PET-OMat-S (machine-learned potential) gives CuNiAuZn (F-43m) a volume per atom of 13.6 Å³/atom.
PET-OMat-S (machine-learned potential) gives Ni3Ag3Bi2 (Pm) a K0 of 70 GPa.
DFT-PBE predicts that TiTaC2 (P4/mmm) has a crystal density of 9.783 g/cm^3, a mean NN distance of 2.197 Å, a unit-cell parameter a of 3.125 Å, a cell parameter along the c axis of 4.394 Å and an average of the 6 shortest interatomic distances from the Ti site of 2.206 Å.
PET-MAD-S 1.6 (machine-learned potential) predicts that Ag2I3 (R-3c) (at 1.5 GPa) has a volume per atom of 30.8 Å³/atom.